Simulation summary

When La2Ni4Zn3 (R-3m) is calculated with PBE, the compression modulus is 93 GPa.
When Li5In2Te (#156) is calculated with r2SCAN+rVV10, the compression modulus is 30 GPa.
When lanarkite-type Pb2O(SeO4) is calculated with r2SCAN+rVV10, the compression modulus is 48 GPa.
We ran r²SCAN on RhSn2 (#225) and found that its compression modulus is 115 GPa.